PBEsol gives a Pb_Sn center in a sheet of HfSn2F8 (on 1 of 8 sublattice sites) (remark: doubtful) an ionization energy of 6.38 eV.

HISS+SOC gives the (110) surface plane of chalcopyrite AlGaAs2 (space group I-42d, No. 122) (t_film = 6.0 Å) an ionization energy of 5.88 eV.

HSE06 gives the (010) surface plane of Zn4CdSe4Te (space group Imm2, No. 44) (t_film = 8.2 Å) an ionization energy of 5.53 eV.

HSE06 predicts that the (11-20) surface plane of Sn2MgAs2 (space group R-3m, No. 166) (t_film = 6.1 Å) (remark: doubtful: this k-mesh is coarse for a metal) has an ionization energy of 4.55 eV.

HSE06+D3(BJ) predicts that a two-dimensional crystal of SnZrHf2S8 (space group Pm, No. 6) (2-layer-thick film) has an ionization energy of 7.15 eV.

HSE06 gives the (010) surface plane of CdPb3SeTe3 (space group Cm, No. 8) (t_film = 8.8 Å) an ionization energy of 5.26 eV.

LDA predicts that the (100) surface plane of alpha-vanadium(V) oxide (t_film = 8.8 Å) has an ionization energy of 7.40 eV.

LAK predicts that a two-dimensional crystal of SiSSe (space group P21/c, No. 14) (number of layers: 1) has an ionization energy of 6.56 eV.

r2SCAN+rVV10 predicts that a sheet of HfZrS2Se2 (space group C2/m) (5 layers) has an ionization energy of 6.21 eV.

HSE12 gives the (001) surface of ullmannite-type IrSbSe (space group P213) (9.3 Å film) an ionization energy of 5.36 eV.

PBEsol gives the (100) surface plane of AgLiSO4 (space group I-4, No. 82) (t_film = 10.1 Å) an ionization energy of 6.67 eV.

r2SCAN+rVV10 gives the (11-20) surface of RbLi2YCl6 (space group R-3) (9.7 Å film) an ionization energy of 7.49 eV.